{"formula": "substrate-free HfO2 film with a thickness of 8 cation layers, cut parallel to the (011) plane of the polar Pca21 crystal", "case": "1 N on O sites at the positive face and as many added H⁺ at the negative face per 37 Å² cell, polar c axis", "xc": "r²SCAN+rVV10", "remark": "not checked against measurements", "change from the bulk in the spacing between cation layers 7 and 8 (counted from the polarization's positive face) [%]": -9.8}
{"formula": "substrate-free Hf0.5Zr0.5O2 film with a thickness of 10 cation layers, cut parallel to the (101) plane of the polar Pca21 crystal", "case": "clean slab, c as the polar axis, Hf layers alternating with Zr layers", "xc": "r²SCAN+rVV10", "remark": "this method missed its lab check", "change from the bulk in the spacing between cation layers 7 and 8 (counted from the polarization's positive face) [%]": 3.0, "change from the bulk in the spacing between cation layers 8 and 9 (counted from the polarization's positive face) [%]": 6.4, "change from the bulk in the spacing between cation layers 9 and 10 (counted from the polarization's positive face) [%]": -11.7}